At the rVV10 level, α-germanium(II) selenide in Pnma shows a heat of formation of -0.3 eV atom⁻¹. Experimentally, GeSe (Pnma) has a formation enthalpy of -50.3 kJ/mol (298.15 K).

At the WC level, CsRbPdF₄ in Pmmm shows a heat of formation of -2.1 eV atom⁻¹.

According to rSCAN, Ag₃TaS₃Te in R3m (remark: doubtful: it includes the strain energy of another functional's geometry) has a heat of formation of -0.5 eV atom⁻¹.

According to SevenNet-0 (machine-learned potential), Ba₄Pd₄TeSe₃ in Imm2 has a heat of formation of -1.2 eV atom⁻¹.

According to HSE06, Sc₃Pd₂Zn in P4/mmm (remark: doubtful: it includes the strain energy of another functional's geometry) has a heat of formation of -0.8 eV atom⁻¹.

At the MS-PBEl level, Sc₂O₂Se in P-3m1 shows a heat of formation of -2.9 eV atom⁻¹.

According to r2SCAN, Ca₂Au₃Si in Pmm2 has a heat of formation of -0.7 eV atom⁻¹.

According to MACE-MPA-0 (machine-learned potential), TiPdSn in P6₃/mmc has a heat of formation of -0.5 eV atom⁻¹.

At the PBEsol level, AgHg₂InTe₄ in I-42m shows a heat of formation of -0.2 eV atom⁻¹.

At the r2SCAN level, BePb₃S₄ in I-42m shows a heat of formation of -0.5 eV atom⁻¹.

At the PBEsol level, RbRhSe₂ in R-3m shows a heat of formation of -0.7 eV atom⁻¹.

According to r2SCAN, Cu₄SiGeS₄Te₂ in Cm has a heat of formation of -0.4 eV atom⁻¹.

According to LAK, TaRuBi in F-43m has a heat of formation of 0.0 eV atom⁻¹.

At the PBEsol level, Ag₂CdO₄ in I4₁/a shows a heat of formation of -0.4 eV atom⁻¹.

According to HSE06, SnS2 in Fd-3m has a heat of formation of -0.4 eV atom⁻¹. Measurements on SnS2 (hexagonal, P-3m1) find a formation enthalpy of -153.6 kJ/mol (298.15 K).

According to r2SCAN, Sr₆As₃P in Cm (remark: doubtful: it relaxed to a cell whose proportions differ from the given one's by over 8%) has a heat of formation of -1.3 eV atom⁻¹.